First-principles data

1. ScSe3Y (Imm2): r²SCAN+rVV10 mh* (∥ a) 0.25 mₑ, hole eff. mass (b direction) 0.65 mₑ, hole effective mass along the c axis 0.83 mₑ